compound, case, method, remark, "E_slab+ads − E_slab − E_ads,free [eV]"
Ta(NtBu)(NEtMe)3 adsorbed on α-cristobalite SiO2(101) with 4.9 single silanols per nm², "molecular adsorption, coverage 0.61 nm⁻²", RPBE-D3//r²SCAN+rVV10, the same calculation in r2SCAN+rVV10 missed its lab check, -1.14
"dicobalt hexacarbonyl tert-butylacetylene adsorbed on hydroxylated monoclinic HfO2(-111), with 2.3 terminal OH and 2.3 bridging OH per nm²", "molecular adsorption, coverage 0.76 nm⁻²", RPBE-D3//r²SCAN+rVV10, not checked against measurements, -0.72